When bismuth copper iridium oxide (BiCu3Ir4O12) (space group Im-3) is calculated with r2SCAN (remark: the magnetic order is undecided), the net magnetic moment μ is 0.29 μB per atom.
We ran PBE on intermetallic La4Rh3 (space group I-43d) and found that its net magnetic moment μ is 0.00 μB per atom.
When sodium hafnium nitride (NaHf2N3) (space group Immm) is calculated with r2SCAN, the net magnetic moment μ is 0.00 μB per atom.
We ran r²SCAN+U on vanadium antimonate (space group P-421m) and found that its net magnetic moment μ is 0.00 μB per atom.
We ran r2SCAN on AgBiW2O8 (space group I-4) and found that its net magnetic moment μ is 0.00 μB per atom.
When thallium bismuth fluoride (TlBiF4) (space group P21/m) is calculated with r2SCAN, the net magnetic moment μ is 0.00 μB per atom.
When Li11Mn5SbO18 (space group Fdd2) is calculated with r²SCAN+U (remark: the magnetic order is undecided), the net magnetic moment μ is 0.43 μB per atom.
When intermetallic RuBe3 (space group Fm-3m) is calculated with r2SCAN, the net magnetic moment μ is 0.00 μB per atom.
When lithium strontium arsenide (LiSrAs) (space group P213) is calculated with r2SCAN, the net magnetic moment μ is 0.00 μB per atom.
We ran r2SCAN on Co6H (space group C2/m) and found that its net magnetic moment μ is 1.57 μB per atom.
When Re2O5F (space group P4/mmm) is calculated with PBE, the net magnetic moment μ is 0.00 μB per atom.
We ran r2SCAN on lithium zinc iridium oxide (Li4ZnIrO6) (space group Cm) and found that its net magnetic moment μ is 0.00 μB per atom.
We ran r²SCAN+rVV10 on yttrium copper telluride (YCuTe2) (space group P3m1) and found that its net magnetic moment μ is 0.00 μB per atom.
We ran HSE06 on manganese titanium ruthenium oxide (Mn2TiRuO6) (space group R3) and found that its net magnetic moment μ is 0.80 μB per atom.
When scandium nickel arsenide (ScNiAs) (space group P-62m) is calculated with r2SCAN, the net magnetic moment μ is 0.00 μB per atom.
We ran r²SCAN+rVV10 on Cu2PtTe2I2 (space group P-3m1) and found that its net magnetic moment μ is 0.00 μB per atom.
We ran r2SCAN on lanthanum nickel hydride (LaNiH4) (space group Cmcm) and found that its net magnetic moment μ is 0.00 μB per atom.
When calcium palladium germanide (Ca5Pd6Ge6) (space group Im-3m) is calculated with r2SCAN, the net magnetic moment μ is 0.00 μB per atom.
We ran r²SCANh on magnesium tin sulfide (Mg2SnS4) (space group Pnma) and found that its net magnetic moment μ is 0.00 μB per atom.
We ran r2SCAN on indium vanadium molybdenum oxide (InVMoO7) (space group R-3) and found that its net magnetic moment μ is 0.00 μB per atom.
We ran r2SCAN on intermetallic LuAl (space group Pm-3m) and found that its net magnetic moment μ is 0.00 μB per atom.
We ran r2SCAN on ytterbium magnesium gallium germanide (Yb3Mg3Ga2Ge) (space group P-62m) and found that its net magnetic moment μ is 0.00 μB per atom.
We ran r²SCAN+U on strontium cobalt oxide (Sr2CoO3) (space group C2/m) and found that its net magnetic moment μ is 0.00 μB per atom.
When (Se3S3)(Cl2)3 (space group P1) is calculated with r²SCAN+D4, the net magnetic moment μ is 0.00 μB per atom.
When PbFCl-type NdSF is calculated with PBE (remark: 4f moments left out), the net magnetic moment μ is 0.00 μB per atom.
When TiTaN3 (space group R3c) is calculated with r2SCAN, the net magnetic moment μ is 0.00 μB per atom.
We ran r2SCAN on neptunium osmium silicide (NpOsSi) (space group Pnma) and found that its net magnetic moment μ is 0.00 μB per atom.
When TaBeP (space group Pnma) is calculated with r2SCAN, the net magnetic moment μ is 0.00 μB per atom.
When Ir3Ge4Si3 (space group Im-3m) is calculated with PBE, the net magnetic moment μ is 0.00 μB per atom.
We ran PBE+U on Ni3O4 (space group Cmmm) and found that its net magnetic moment μ is 0.00 μB per atom.
We ran r2SCAN on LiTlAlF6 (space group P-31c) and found that its net magnetic moment μ is 0.00 μB per atom.
We ran HSE06+D3 on Sn2IF3 (space group Pmmn) and found that its net magnetic moment μ is 0.00 μB per atom.